First-principles data

Within DFT-HSE06, Cu2InGaO4 (P-3m1) (+2.4% uniaxial strain along [1-100]) is found to have a calculated smallest direct gap of 2.969 eV.

ScNa₃I₆ (Fm3̄m) (external pressure of 3 GPa) was studied in DFT-HSE06, where its calculated smallest direct gap equals 3.170 eV.

Within GW (G0W0@PBE), LiPF₄ (P4̄3m) is found to have a calculated smallest direct gap of 6.466 eV.

Ca₆CP₂Te (P4/mmm) was studied in HSE06@PBE, where its calculated smallest direct gap equals 0.565 eV.

Within HSE03, cubic Ag₂O (-0.8% [110] uniaxial strain) is found to have a calculated smallest direct gap of 0.862 eV. In the lab, unstrained Ag2O (Pn-3m) shows a band gap of 1.2 eV.

Within PBE0@PBE, Cs2AgInCl6 double perovskite (Fm-3m) is found to have a calculated smallest direct gap of 3.042 eV.

Sn4S7Te (R3m) (+1% biaxial strain in the (0001) plane) was studied in DFT-HSE06, where its calculated smallest direct gap equals 0.995 eV.

PbZrSr₂O₆ (Fm3̄m) was studied in HSE06@PBE, where its calculated smallest direct gap equals 4.530 eV.